Computed values

When the (100) facet of PdNbHf (P4/nmm) (6.8 Å thick film) is calculated with BEEF-vdW, the work function is 3.76 eV.
We ran PET-OMat-S (machine-learned potential) on V2ZrTa3Hf3 (R3) and found that its bulk modulus is 127 GPa.
When a Mn_Pt center (site 2 of 2) in Ni4Pt3Co (P4/mmm) (8.33% Mn doping) is calculated with PBEsol, the density of states within about 0.4 eV of the Fermi level is 1.346 states/eV per atom, the spin polarisation near the Fermi level is -39.85 %, the net spin moment of the cell is 24.06 μB and the largest spin moment on one atom is 3.541 μB.
When the (11-20) facet of Au2MgCa (R-3m) (4.7 Å thick film) is calculated with BLYP (remark: doubtful: it includes the strain energy of another functional's geometry), the surface energy is 0.72 J/m2.